First-principles data

Formula  System  Theory  Remark  Result
Cl/β-Si3N4(0001) (reconstructed, no other adsorbates, Cl coverage 5.3 nm⁻²)  simulation cell with a 1.50 nm² cross-section parallel to the surface  r2SCAN+rVV10  a rebuilt layer, which a real surface needn't reach; from a provisional projection  mean ICOHP of the intact back bonds to N before the modification (surface Si bonded to 1 Cl of the added atoms) -8.51 eV; mean ICOHP of the intact back bonds to N after the modification (surface Si bonded to 1 Cl of the added atoms) -7.84 eV
monoclinic HfO2(-111), starting from the bare surface, with 2 F put in place of O at 3.1 per nm²  recoil ejection of Hf from the surface, surface-normal outward recoil, Hf with 4 Hf-O / 3 Hf-F bonds to the surface, 1.78 Å below the topmost atom, lateral cell 1.31 nm², 0 K  r2SCAN molecular dynamics  not checked against measurements; may be off, as the trajectory didn't conserve energy well; it passes close to another atom  threshold recoil energy (at which the Hf leaves as HfF2O) 23.1 eV